Crystal & Symmetry & Case & Functional & Remark & Electron affinity χ [eV] & observed \\
\hline
triclinic AgAuF$_5$ & #2 & (01$\bar{1}$) surface, F termination above F and AgAuF, from the bulk band edges & DFT (r2SCAN) & - & 7.41 & - \\
tetragonal ordered Mg$_{0.5}$Cd$_{0.5}$SnP$_2$ & #82 & (001) surface, a half-occupied layer of P termination above MgSn, from the bulk band edges & hybrid DFT (HSE06) & - & 4.07 & - \\
monoclinic Ag$_2$HgSiSe$_2$S$_2$ & #5 & (100) surface, a half-occupied layer of Ag termination above Se, from the bulk band edges & DFT (r2SCAN) & - & 4.47 & - \\
Cs2RbFe(CN)6 & P21/c & (010) surface, ending in N (out of CN2) over CN (out of CN2), C, Cs, N, C, RbFe, C, N, Cs, C, CN2, CN2 and C, from the bulk band edges & DFT (r2SCAN) & - & 5.74 & - \\
tetragonal AgHg$_2$GaS$_4$ & #121 & (110) surface, S termination above 2 Hg, from the bulk band edges & DFT (r2SCAN) & - & 5.47 & - \\
rhombohedral MgRh$_2$SnO$_6$ & #146 & (10$\bar{1}$1) surface, a half-occupied layer of O termination above Rh, O, O and Sn, from the bulk band edges & DFT (r2SCAN) & - & 4.22 & - \\
tetragonal SrGaAlTe$_4$ & #125 & (110) surface, a half-occupied layer of Sr termination above Te, from the bulk band edges & hybrid DFT (HSE06) & - & 2.80 & - \\
Sr4AgF10 & R-3m & (01-15) surface, ending in 5 F over Sr4Ag, from the bulk band edges & DFT (r2SCAN) & - & 6.08 & - \\
tetragonal Ba$_2$GeSb$_4$S$_{10}$ & #135 & (101) surface, a half-occupied layer of Ba termination above a half-occupied layer of S, a half-occupied layer of Ba and SbS, from the bulk band edges & hybrid DFT (HSE06) & - & 3.14 & - \\
monoclinic Al$_7$BN$_8$ & #8 & (021) surface, Al$_3$BN$_4$ termination above Al$_4$N$_3$, from the bulk band edges & DFT (r2SCAN) & - & 2.52 & - \\
monoclinic silver sulphite & #14 & (010) surface, Ag termination above Ag and O, from the bulk band edges & DFT (r2SCAN) & - & 2.61 & - \\
Ba2P2S6 & P21/c & (010) surface, ending in half a plane of S over half a plane of S and P, from the bulk band edges & hybrid DFT (HSE06) & - & 2.55 & - \\
NaH2AsO4·H2O & P21/m & (101) surface, ending in half a plane of H over 2 O, from the bulk band edges & hybrid DFT (HSE06) & - & 2.31 & - \\
Ag2Ga2Te3S & C2 & (11-1) surface, ending in Ag over Te, from the bulk band edges & r²SCAN+rVV10 & - & 4.33 & - \\
orthorhombic SrSn$_4$Te$_5$ & #71 & (103) surface, a half-occupied layer of SrTe termination above SnTe, from the bulk band edges & r²SCAN+rVV10 & - & 3.50 & - \\
AgBS2 & I-42d & (110) surface, ending in S over AgB, from the bulk band edges & hybrid DFT (HSE06) & - & 3.13 & - \\
monoclinic Ba$_2$ZnO$_3$ & #15 & (10$\bar{1}$) surface, BaZn termination above BaO$_2$, from the bulk band edges & hybrid DFT (HSE06) & - & -0.21 & - \\
monoclinic MnF$_5$ & #4 & (021) surface, F (out of MnF$_4$) termination above a half-occupied layer of F, a half-occupied layer of F, Mn (out of MnF), a half-occupied layer of F and F, from the bulk band edges & r²SCAN+rVV10 & The electron affinity lies outside the usual range, so it may be wrong & 9.52 & - \\
BaSn2S4 & Pnma & (100) surface, ending in SnS over 2 S, from the bulk band edges & r²SCAN+rVV10 & - & 3.87 & - \\
SrSiTeO6 & P312 & (11-20) surface, ending in O over O and O, from the bulk band edges & hybrid DFT (HSE06) & - & 3.41 & - \\
tetragonal ordered MgSn$_{0.5}$Si$_{0.5}$P$_2$ & #82 & (101) surface, a half-occupied layer of P termination above Mg, P and Sn, from the bulk band edges & DFT (r2SCAN) & - & 3.09 & - \\
Mg3V2O8 & Cmce & (130) surface, ending in O (out of MgO2) over MgO (out of MgVO), half a plane of O, V (out of MgVO), O, MgO (out of MgO2) and O, from the bulk band edges & hybrid DFT (HSE06) & - & 4.50 & - \\
rhombohedral Co$_3$InSnS$_2$ & #166 & (0001) surface, In termination above S, from the bulk band edges & DFT (r2SCAN) & - & 4.68 & - \\
monoclinic Pb$_3$O(OH)$_2$I$_2$ & #12 & (001) surface, I termination above Pb, from the bulk band edges & DFT (r2SCAN) & - & 3.71 & - \\
monoclinic antimony(III) selenide & #12 & (20$\bar{1}$) surface, SbSe termination above Se and Sb, from the bulk band edges & hybrid DFT (HSE06) & - & 4.03 & Sb2Se3 (Pnma): electron affinity 4.15 eV \\
orthorhombic BeGeAsP & #24 & (011) surface, a half-occupied layer of As termination above Ge, from the bulk band edges & hybrid DFT (HSE06) & - & 3.74 & - \\
triclinic potassium dimolybdate & #2 & (100) surface, O termination above O and O, from the bulk band edges & DFT (r2SCAN) & - & 3.73 & - \\
cubic magnesium silicide & #225 & (111) surface, Mg termination above Si, from the bulk band edges & hybrid DFT (HSE06) & - & 2.79 & - \\
tetragonal In$_2$AlP$_3$ & #119 & (001) surface, a half-occupied layer of In termination above P and In, from the bulk band edges & DFT (r2SCAN) & - & 2.80 & - \\
monoclinic Ca$_2$Ti$_3$O$_8$ & #12 & (110) surface, O termination above O and CaTi, from the bulk band edges & DFT (r2SCAN) & - & 3.19 & - \\
tetragonal K$_6$Co$_2$O$_5$ & #136 & (110) surface, CoO$_2$ termination above 4 K, from the bulk band edges & r²SCAN+U & - & 0.61 & - \\
CdSO4 & Cmcm & (010) surface, ending in 2 O over S, from the bulk band edges & DFT (r2SCAN) & - & 4.82 & - \\